First-principles data

We ran DFT-r2SCAN on Ga solute at the fcc Cu Σ5 (001) twist grain boundary (0.64 nm² per solute atom) (remark: only its sign was checked against measurements) and found that its Rice-Wang change in the work of separation per solute atom (negative if embrittling) (solute at its most stable site on either fracture surface) is -0.29 eV and its change in the work of separation per area (solute at its most stable site on either fracture surface) is -0.07 J/m².
We ran RPBE on Fe at the Σ5 (210)[001] symmetric tilt grain boundary in bcc Mo (one solute atom per 0.89 nm²) (remark: only its sign in r2SCAN was checked against measurements) and found that its Rice-Wang change in the work of separation per solute atom (negative if embrittling) (solute at its most stable site on either fracture surface) is -0.03 eV.
When N segregated to the Σ3(110) twist grain boundary of bcc W (0.85 nm² per solute atom) is calculated with RPBE (remark: only its sign in r2SCAN was checked against measurements), the Rice-Wang change in the work of separation per solute atom (negative if embrittling) (solute left where the cleavage finds it) is -1.80 eV.